Calculated properties

We ran r²SCAN molecular dynamics on the recoil ejection of OSiF3 from the surface of α-cristobalite SiO2(101) with 4.9 F per nm², then modified (O replaced by 2 F: 3.7 per nm²) (kick along the outward normal to the group OSiF3 as a whole, which has 1 O-Si bond to the surface and whose O lies 2.54 Å below the highest atom, 1.63 nm² cell at 0 K, one trajectory after a recoil of 13.1 eV) and found that its perpendicular kinetic energy E⊥ of OSiF3 at 134.38 fs is 1.59 eV.